First-principles data

When the reaction Ru(C2H5)Cp(CO)2* → Ru(cyclo[CCHCHCHCH])(C2H5)(CO)2* + H* on Ru(10-11) is calculated with harmonic transition-state theory on rev-vdW-DF2 (remark: this method missed its lab check on barriers; a ligand is bound by another atom than usual; a pose with a barely broken bond is lower), the common logarithm of the rate constant of the back reaction in s⁻¹ per site, at 300 °C and unit coverages is -3.4. When hafnium-site ruthenium (RuHf) in monoclinic hafnium dioxide (with the pure elements as reservoirs) is calculated with rev-vdW-DF2 with HSE06 band edges (remark: not checked against measurements), the defect formation energy at mid-gap is 9.21 eV and the equilibrium charge state for a mid-gap Fermi level is -1 e. We ran RPBE on r2SCAN geometries on copper diffusion via vacancies in AlTi₂N (P6₃/mmc) (on Al's site, paired with a vacancy of Al) (remark: the same calculation in r2SCAN missed its lab check; diffusion in real samples may be far faster) and found that its activation energy for diffusion including the vacancy formation energy relative to bulk aluminum is 3.73 eV. We ran PBE0-D3(BJ)//ωB97X-D3(BJ) on the gas-phase ion-pair formation e⁻ + TaF4Cl → TaF3Cl⁺ + F⁻ + e⁻ (remark: not checked against measurements) and found that its reaction threshold energy from thermochemistry at 0 K is 10.02 eV. We ran optB88-vdW//r2SCAN+rVV10 on (diisopropylamino)silane adsorbed on a full inhibitor layer of butanethiol (bound by BuSH → C4H9* + S* + ½ H2; 2.7 per nm²), less one molecule per cell, on bare W(110) (1.48 nm² cell) (remark: not checked against measurements) and found that its adsorption energy of the intact molecule, negative when bound is -2.72 eV. When a free-standing (111) slab, 0.62 nm thick, of nickel disilicide (NiSi₂) (Fm-3m) (6 atomic layers, both faces Si-terminated and cut 0.78 Å above the next Ni layer, with 8 O atoms/nm² adsorbed in an ordered layer on the top face) is calculated with PBEsol on rescaled r2SCAN geometries (remark: this method missed its lab check on elements' work functions), the mean work function φ (upper and lower surfaces) is 5.37 eV. We ran r²SCAN on F on C's site in 3C-SiC (F-43m) (in its lowest form at each charge) (remark: not checked against measurements) and found that its relaxation volume ΔV_rel of the +1 charge state, Fermi energy at the valence band edge is 4.7 Å3, its Ω_rel for q = +1 with EF at the conduction-band minimum is 4.3 Å3, its (dE_f/dε_∥)_min over orientations, (001) biaxial strain, tension positive, q = +1, EF = E_VBM is -176 meV/%, its max. slope of formation energy vs. (001) biaxial tensile strain across orientational variants of the defect, q = +1, EF = VBM is 81 meV/%, its dE_f/dε for uniaxial stress ∥ [110] (ε > 0 in tension, q = +1, EF = E_VBM, min. over orientations) is -93 meV/% and its upper limit over orientations of the formation energy vs. tensile strain slope, uniaxial stress along [110], charge +1, Fermi energy at the valence band edge is 91 meV/%. We ran ωB97X-D3(BJ) on the transition state of the gas-phase abstraction MoO2Br2 + CH3 → MoO2Br + CH3Br (doublet path) and found that its imaginary frequency magnitude is 543 1/cm, its Mo–C bond length (additional bond between the reactants) is 3.76 Å, its Mayer bond index of the additional Mo–C bond joining the two reactants is 0.14, its sum of Hirshfeld charges on the atoms of the first reactant is -0.10 e and its net spin population on the first reactant fragment is 0.41. We ran r²SCAN on an O atom (neighbours Ga at 1.85 Å (which has 4 O), Zn at 1.95 Å (4 O), In at 2.01 Å (5 O)) in underdense amorphous InGaZnO₄ of density 5.24 g/cm³ (defect-free, quenched sample 6) (remark: not checked against measurements; a learned potential made the glass) and found that its O 1s BE shift (initial state only) vs. mean O BE of the defect-free film is -0.61 eV. When the band of the Si-H stretch of SiH bonded to two Cl and O (one mode per cell) at the reacting site after the step O-H* + SiHCl3 → O-SiHCl2* + HCl on a-SiO₂ surface at a coverage of 4.1 OH/nm² (1.5 nm² cell) is calculated with GGA-PBEsol (remark: not checked against measurements; one small patch, and a learned potential made the glass; the product may have lower forms; rough, from few k-points), the integrated IR absorption intensity per cell, summed over both in-plane polarisations is 35 km/mol. We ran r²SCAN on interstitial copper (Cuᵢ) in diamond cubic elemental silicon (Fd-3m) (charge +1) (remark: rough, as an atom is too loosely held to be harmonic) and found that its stretching force constant between copper and each of its 4 nearest silicon atoms is 3.0 eV/Å² and its Cu–Si stretching force constant for the 5th to 10th nearest Si atoms is 0.7 eV/Å². We ran rev-vdW-DF2 on the transition state for H diffusion into Al-terminated Al₃Ta(110) (1.4 H atoms/nm², between its most stable site up to 2.15 Å deep and that 2.15 to 4.3 Å deep) and found that its wavenumber ν̃ of the lower of two localised H modes across the path in a static lattice is 1304 1/cm and its larger of the two hydrogen normal-mode frequencies transverse to the reaction path with the host immobilized is 1483 1/cm.